{"compound": "Ga4AlP2As3", "space_group": "I-4m2", "method": "GFN1-xTB (tight binding)", "shear modulus (VRH average) [GPa]": 33.26, "isotropic Young's modulus in the Voigt–Reuss–Hill (VRH) scheme [GPa]": 84.57, "c11 [GPa]": 112.4, "c12 [GPa]": 26.84, "c13 [GPa]": 46.26, "c33 [GPa]": 91.48}
{"compound": "trigonal GaAlCu2O4", "space_group": "P-3m1", "method": "PBE", "shear modulus (VRH average) [GPa]": 68.24, "isotropic Young's modulus in the Voigt–Reuss–Hill (VRH) scheme [GPa]": 179.6, "c11 [GPa]": 256.4, "c12 [GPa]": 84.21, "c13 [GPa]": 89.14}
{"compound": "Zr2PtAg", "space_group": "P4/mmm", "method": "PET-OMat-S (machine-learned potential)", "shear modulus (VRH average) [GPa]": 16.02, "isotropic Young's modulus in the Voigt–Reuss–Hill (VRH) scheme [GPa]": 46.11, "c11 [GPa]": 136.0, "c12 [GPa]": 128.4, "c13 [GPa]": 117.3, "c33 [GPa]": 141.5}
{"compound": "rhombohedral ordered Ge0.5Si0.5C", "space_group": "R3m", "method": "SevenNet-l3i5 (machine-learned potential)", "shear modulus (VRH average) [GPa]": 123.3, "isotropic Young's modulus in the Voigt–Reuss–Hill (VRH) scheme [GPa]": 307.4, "c11 [GPa]": 408.6, "c12 [GPa]": 126.2, "c13 [GPa]": 77.74, "c33 [GPa]": 435.7}
{"compound": "orthorhombic ordered Zr0.5Hf0.5Pb", "space_group": "Pmma", "method": "PET-OMat-S (machine-learned potential)", "shear modulus (VRH average) [GPa]": 25.00, "isotropic Young's modulus in the Voigt–Reuss–Hill (VRH) scheme [GPa]": 68.19, "highest zone-center phonon frequency of the computed cell [1/cm]": 187.9, "Hill-averaged Poisson ratio": 0.364, "polycrystalline longitudinal elastic wave velocity v_l [km s⁻¹]": 3.145, "polycrystalline shear wave velocity [km s⁻¹]": 1.456}
{"compound": "tetragonal SnO2", "space_group": "P42/nmc", "system": "on the lattice of ZrO2", "experiment": "unstrained SnO2 (P42/mnm): shear modulus 101.7 GPa, Young's modulus 236 GPa (298 K)", "method": "AM05", "shear modulus (VRH average) [GPa]": 46.84, "isotropic Young's modulus in the Voigt–Reuss–Hill (VRH) scheme [GPa]": 130.8, "c11 [GPa]": 310.1, "c12 [GPa]": 264.0, "c13 [GPa]": 103.0}
{"compound": "tetragonal NbFeBa2O6", "space_group": "P4/mmm", "method": "PET-OMat-S (machine-learned potential)", "shear modulus (VRH average) [GPa]": 87.40, "isotropic Young's modulus in the Voigt–Reuss–Hill (VRH) scheme [GPa]": 216.7, "c11 [GPa]": 273.3, "c12 [GPa]": 88.94, "c13 [GPa]": 86.32, "c33 [GPa]": 195.2}
{"compound": "ErCuNiSi2", "space_group": "I-4m2", "method": "MACE-MPA-0 (machine-learned potential)", "shear modulus (VRH average) [GPa]": 66.98, "isotropic Young's modulus in the Voigt–Reuss–Hill (VRH) scheme [GPa]": 170.3, "c11 [GPa]": 202.3, "c12 [GPa]": 60.28, "c13 [GPa]": 97.09, "c33 [GPa]": 208.0}
{"compound": "orthorhombic ordered MgS0.8Se0.2", "space_group": "Imm2", "method": "SevenNet-0+D3(BJ) (machine-learned potential)", "shear modulus (VRH average) [GPa]": 20.26, "isotropic Young's modulus in the Voigt–Reuss–Hill (VRH) scheme [GPa]": 54.18, "Hill-averaged Poisson ratio": 0.337, "polycrystalline longitudinal elastic wave velocity v_l [km s⁻¹]": 5.882, "polycrystalline shear wave velocity [km s⁻¹]": 2.917, "Debye temperature derived from elastic moduli [K]": 343.1}
{"compound": "MnInO3", "space_group": "R3m", "method": "CHGNet 0.3.0 (machine-learned potential)", "remark": "not the ground state", "shear modulus (VRH average) [GPa]": 44.68, "isotropic Young's modulus in the Voigt–Reuss–Hill (VRH) scheme [GPa]": 120.9, "c11 [GPa]": 196.4, "c12 [GPa]": 128.1, "c13 [GPa]": 96.14, "c33 [GPa]": 199.0}
{"compound": "monoclinic Pt2ZrTaTe8", "space_group": "P2/m", "method": "PET-MAD-S 1.6 (machine-learned potential)", "remark": "doubtful: it relaxed to a cell whose proportions differ from the given one's by over 8%", "shear modulus (VRH average) [GPa]": 11.70, "isotropic Young's modulus in the Voigt–Reuss–Hill (VRH) scheme [GPa]": 30.97, "Hill-averaged Poisson ratio": 0.324, "polycrystalline longitudinal elastic wave velocity v_l [km s⁻¹]": 2.373, "polycrystalline shear wave velocity [km s⁻¹]": 1.212, "Debye temperature derived from elastic moduli [K]": 131.2}
{"compound": "orthorhombic SnGeSi2O8", "space_group": "Cmm2", "method": "SevenNet-l3i5 (machine-learned potential)", "shear modulus (VRH average) [GPa]": 136.4, "isotropic Young's modulus in the Voigt–Reuss–Hill (VRH) scheme [GPa]": 340.2}